Simulation summary

Compound, Space group, Case, Method, Remark, Result
LaMg4Al2, Cmmm, -, r2SCAN, -, mean energy for a set of vacant lattice sites 1.23 eV
SrPt3Al2, P6/mmm, -, PBEsol, -, ρ 11.19 g/cm^3; signed distance to the hull of all other phases (positive above) -20 meV per atom; total density of states (TDOS) at E_F 0.24 per eV per atom
MgScAlO4, R3m, "neutral O vacancy, O-rich", HSE06, -, formation energy 6.50 eV
Sc3As2Se, P-3m1, -, r2SCAN+rVV10, -, computed electronic band gap 0.00 eV
Cu2BeSiTe4, I-4, (101) surface, r2SCAN, -, surface energy per unit area 0.43 J m⁻²
(20-21)-oriented SmAuCd surface, P-62m, -, r2SCAN, -, surface energy per unit area 1.07 J m⁻²
(001)-oriented PuNi2Ga surface, Pmma, -, "PET-MAD, on structures that it relaxed and DFT didn't", "on (001), next to Ga and Pu", "dissociative adsorption barrier of gas-phase N2 (MLIP, on MLIP-relaxed structures) 1.01 eV; dissociation barrier of adsorbed N2 (MLIP, on MLIP-relaxed structures) 1.46 eV; N2 dissociation TS energy from a machine-learning potential on structures it optimized 1.01 eV; machine-learned force field (MLFF) energy of side-by-side N2 dissociation products at MLFF-optimized geometries 0.09 eV"
Cs3PdBr5, P4/mbm, -, r2SCAN+rVV10, -, modulus of rigidity (G) 6 GPa; tensile modulus 15 GPa
KRh2As2, I4/mmm, -, r2SCAN, -, heat of formation -0.71 eV atom⁻¹
CeCo2Ge2, I4/mmm, -, r2SCAN, -, elongation of the Wulff shape 1; degree of flatness of the equilibrium particle shape 1.379; area-weighted mean surface energy from the Wulff construction 1.46 J m⁻²; formation energy ΔE_f for a 5 nm crystallite -0.347 eV atom⁻¹; Wulff shape sphericity Ψ 0.94
Ca4LuO(BO3)3, Cm, -, r2SCAN, -, heat of formation -3.23 eV atom⁻¹
RuIn3Al8Sb12, P1, -, r2SCAN+rVV10, -, "largest atomic magnetic moment 0.45 Bohr magnetons; magnetization 0.00 T; lowest energy among non-FM spin configurations, referenced to FM -10 meV per magnetic atom"
NiVO4, C2/c, -, r2SCAN, -, volume 11.0 Å3/atom
OsNb15N20, Cm, -, r2SCAN, -, ρ 7.67 g/cm^3; signed distance to the hull of all other phases (positive above) 82 meV per atom; cohesive energy 6.67 eV atom⁻¹; total density of states (TDOS) at E_F 0.19 per eV per atom
(021)-oriented Sr2Cu3Ge5 surface, Ibam, -, r2SCAN, -, surface energy per unit area 0.81 J m⁻²
gamma-In2Se3, P61, -, r2SCAN+rVV10, -, modulus of rigidity (G) 14 GPa; tensile modulus 35 GPa
Y7ZrSi8O28, P1, -, r2SCAN, -, ρ 4.09 g/cm^3; signed distance to the hull of all other phases (positive above) 36 meV per atom; cohesive energy 6.89 eV atom⁻¹
Mg2HgSe3, Cc, -, DD-RSH-CAM with spin-orbit coupling, -, computed electronic band gap 2.67 eV
Hg2CdSeS2, Cmc21, -, r2SCAN+rVV10, -, volume 26.5 Å3/atom
(001)-oriented stannite-type Cu2HgSiTe4 surface, -, -, r2SCAN+rVV10, may be polar, surface energy per unit area 0.92 J m⁻²
(0001)-oriented Zr5CuSb3 surface, P63/mcm, -, r2SCAN+rVV10, -, surface energy per unit area 1.71 J m⁻²
K2P2S6, Immm, -, HSE06, -, computed electronic band gap 2.73 eV
V16AsSe15, Cm, -, r2SCAN, -, heat of formation -1.02 eV atom⁻¹
ReCd8Zn7Si16P32, C2, -, HSE06, -, computed electronic band gap 0.85 eV
(211)-oriented ThMgAu2 surface, Fm-3m, -, r2SCAN, -, surface energy per unit area 1.20 J m⁻²
(010)-oriented MgSbF5 surface, C2/c, -, band alignment in G0W0 (on r2SCAN's bands), about 0.7 eV less on a face of like energy, G₀W₀ ionisation potential (IP) 10.12 eV; electron affinity χ of the lowest-energy surface from G_0W_0 2.04 eV
Cd2GeSiP4, I-4, -, r2SCAN, -, incompressibility 78 GPa
SrAu2O4, I41/a, -, DD-RSH-CAM with spin-orbit coupling, -, computed electronic band gap 4.09 eV
tetragonal perovskite PbTiO3, -, -, B3LYP, -, net spin moment 0.00 μ_B/atom
CuGaTeS, Cc, -, "HSE06 with spin-orbit coupling where it matters, averaged at 300 K, over all directions", -, HSE06 mean hole effective mass m_h* 0.57 m_e
Ge5Te6, R-3m, -, r2SCAN, -, lowest energy change on exchanging the positions of two dissimilar atoms 0.75 eV
HfSi2O6, C2/c, -, r2SCAN, -, heat of formation -3.26 eV atom⁻¹